DFT results

Task: estimate the PET-MAD-S 1.6 (machine-learned potential) result for Pt4Bi3SbSe4 (Cm).
Answer: mixing energy relative to PtSbSe and PtBiSe in the Pmn21 structure -0.269 meV atom⁻¹